DFT results

[DFT-PBEsol] ordered Cd0.5Hg0.5Se (P-4m2), biaxial ε∥ = -4.5%, (001) plane: energy relative to the unstrained cell = 16.35 meV/atom, mean in-plane stress, positive in tension = -2.055 GPa
[PET-MAD-S 1.6 (machine-learned potential)] ordered Si0.5Ge0.25Sn0.25 (R3m), (10-10) plane strained biaxially by +3%, remaining dimensions unchanged: energy relative to the unstrained cell = 21.54 meV/atom, mean in-plane stress, positive in tension = 4.392 GPa
[MACE-MPA-0 (machine-learned potential)] NbTi3C4 (R-3m), +2% biaxial strain in the (0001) plane: energy relative to the unstrained cell = 14.15 meV/atom, mean in-plane stress, positive in tension = 10.43 GPa
[PET-OMat-S (machine-learned potential)] thorium rhodium silicide ThRh2Si2 (I4/mmm), biaxial ε∥ = +1.2%, (100) plane: energy relative to the unstrained cell = 3.799 meV/atom, mean in-plane stress, positive in tension = 2.886 GPa
[DFT-PBE] AlAs3Ga2In3P3 (P31m), (0001) plane strained biaxially by +1%, remaining dimensions unchanged: energy relative to the unstrained cell = 2.175 meV/atom, mean in-plane stress, positive in tension = 1.360 GPa
[MACE-MPA-0 (machine-learned potential)] strontium zirconium titanium oxide Sr3ZrTi2O9 (P4/mmm), (110) plane strained biaxially by +2%, remaining dimensions unchanged: energy relative to the unstrained cell = 12.11 meV/atom, mean in-plane stress, positive in tension = 7.019 GPa
[PET-OMat-S (machine-learned potential)] europium lead telluride EuPbTe2 (R-3m), +1.6% [0001] uniaxial strain: energy relative to the unstrained cell = 0.928 meV/atom, uniaxial stress, positive in tension = 0.526 GPa
[DFT-PBEsol] niobium aluminum carbide Nb5Al2C3 (R-3m), biaxial ε∥ = +0.75%, (0001) plane (remark: doubtful): energy relative to the unstrained cell = 1.826 meV/atom